SiH3Cl adsorbed on Si-terminated Mo3Si(110) precovered with 8.9 Cl per nm², 1.35 nm² cell
functional: optB88-vdW//rev-vdW-DF2
remark: the same calculation in rev-vdW-DF2 missed its lab check on clean surfaces
chemisorption or physisorption energy (negative if bound): -0.29 eV

Sn(NMe2)4 adsorbed on Ge(100)-(2×1), with one OH and one H on each dimer, and every OH on the same side of the row, coverage 0.78 per nm², intact
functional: HSE06-D3//r²SCAN+rVV10
remark: not checked against measurements; at best metastable, as a reacted form is lower in r2SCAN+rVV10
E_slab+ads − E_slab − E_ads,free: -1.15 eV

EtSH adsorbed on GaN(10-10), with one NH2 on each top Ga and one H on each top N, coverage 1.01 per nm², intact
functional: RPBE-D3//r²SCAN+rVV10
remark: not checked against measurements
E_slab+ads − E_slab − E_ads,free: -0.51 eV

hexafluorobutadiene adsorbed on fluorinated bixbyite Y2O3(111), with 3.1 bridging F per nm², 0.52 intact molecules per nm²
functional: r²SCAN+rVV10
remark: not checked against measurements; at best metastable, as a reacted form is lower in r2SCAN+rVV10
E_slab+ads − E_slab − E_ads,free: -2.28 eV

Ni(iPr-dad)2 adsorbed on Ni/Si-terminated NiSi(111) precovered with 3.9 Cl per nm², 1.54 nm² cell, iPr-dad: 1,4-diisopropyl-1,4-diazabutadiene
functional: optB88-vdW//rev-vdW-DF2
remark: the same calculation in rev-vdW-DF2 missed its lab check on clean surfaces; includes a transfer of charge that depends on the cell, and is probably overstated; the search may have missed a lower arrangement of the layer
chemisorption or physisorption energy (negative if bound): -1.74 eV

Cr(CO)6 on clean monoclinic ZrO2(-111), 0.75 intact molecules per nm²
functional: rev-vdW-DF2//r²SCAN+rVV10
remark: not checked against measurements
E_slab+ads − E_slab − E_ads,free: -1.06 eV

Si3H8 adsorbed on Ni-terminated δ-Ni2Si(100) (axes b < a < c) precovered with 13.4 Si per nm², 1.05 nm² cell
functional: rev-vdW-DF2
remark: this method missed its lab check on clean surfaces
chemisorption or physisorption energy (negative if bound): -0.62 eV

Al(N(CH3)2)Cl2/RuAl(110) (Al/Ru-terminated)
functional: optB88-vdW//rev-vdW-DF2
remark: the same calculation in rev-vdW-DF2 missed its lab check
chemisorption or physisorption energy (negative if bound): -2.60 eV
formation energy (reference states: Al(s), CH4(g), NH3(g), HCl(g), H2(g)): -3.44 eV